Simulation summary

Calculations on Cs$_6$LaSc(AsO$_4$)$_4$ [P2/m, no. 10] with DFT (r2SCAN) yield a calculated band gap of 4.62 eV.

With DFT (r2SCAN), we obtain for Li$_2$CaO$_2$ [P$\bar{3}$m1, no. 164] a calculated band gap of 4.80 eV.

With DFT (r2SCAN), we obtain for YPuO$_4$ [P4/mmm, no. 123] a calculated band gap of 0.58 eV.

With r2SCAN+rVV10, we obtain for BaZrPt2 [Pmmn] a calculated band gap of 0.00 eV.